First-principles data

When ScSe5 (Cmcm) is calculated with rev-vdW-DF2, the atomic volume is 25.7 Å³/atom. We ran DFT-r2SCAN on Co2RhTa (P4/mmm) (-3% (100) biaxial strain) and found that its atomic volume is 12.3 Å³/atom.